Computed values

Task: estimate the r2SCAN+rVV10 result for Cu(C4H4N2)(NO3)2·2H2O (C2/c).
Answer: Debye average elastic wave velocity (v_m) 2.74 km s⁻¹, maximum sound velocity over all directions 5.54 km s⁻¹, lowest elastic wave velocity along any direction 1.83 km s⁻¹, polycrystalline acoustic impedance 10.3 MRayl and Cahill's glass limit of the phonon thermal conductivity at 300 K 1.10 W/m-K